DFT results

r²SCAN predicts that an α-In2Se3-type monolayer of GaInSSe2 with Se-Ga-S-In-Se stacking from the bottom (relaxed from a polar start, fourfold metal below and sixfold above) (remark: not checked against measurements) has a lattice constant of 3.895 Å, a thickness between its outer atomic planes of 6.27 Å, a height of the middle anion above the metals' mean of 0.286 Å, an out-of-plane 2D polarization (positive upward) of -13.38 pC/m and an electrostatic potential step (vacuum above minus below) of -1.511 V.
r²SCAN+rVV10 gives a bilayer of WSSe (Se-W-S from the bottom) on WSSe (S-W-Se from the bottom) sliding from AbA BcB to AbA CaC stacking (under a vertical pressure of 1 GPa, sites lettered from the bottom, anions in capitals) (remark: not checked against measurements) a lattice constant (fixed at the lone layer's) of 3.237 Å, a magnitude of the electrostatic potential step across a lone WSSe layer on this lattice of 0.716 V, a change in the electrostatic potential step (vacuum above minus below) of 94.1 mV, a switchable 2D polarization (half the magnitude of the change in the vertical dipole per area) of 0.416 pC/m, a sliding barrier of 18.14 meV per unit cell and a sliding barrier per area of 2.000 meV/Å².
r²SCAN+rVV10 gives ZrSSe(Se-Zr-S)/ZrSe2 on sliding AbC AcB → AbC BaC, ZrSSe on top and its atoms listed from the bottom (sites lettered from the bottom, anions in capitals, strained to a common lattice) (remark: not checked against measurements) a lattice constant of 3.761 Å, a biaxial strain of the ZrSe2 layer of -0.80 %, a biaxial strain of the ZrSSe (Se-Zr-S from the bottom) layer of 0.75 %, a magnitude of the electrostatic potential step across a lone ZrSSe layer on this lattice of 0.086 V, a change in the electrostatic potential step (vacuum above minus below) of -137.5 mV and a switchable 2D polarization (half the magnitude of the change in the vertical dipole per area) of 0.609 pC/m.
r²SCAN gives monolayer Ga2S2Se in the α-In2Se3 structure with atomic sequence S–Ga–Se–Ga–S from bottom to top (relaxed from a polar start, fourfold metal below and sixfold above) (remark: not checked against measurements) a lattice constant of 3.657 Å, a thickness between its outer atomic planes of 6.09 Å, a height of the middle anion above the metals' mean of 0.340 Å, an out-of-plane 2D polarization (positive upward) of -12.68 pC/m and an electrostatic potential step (vacuum above minus below) of -1.432 V.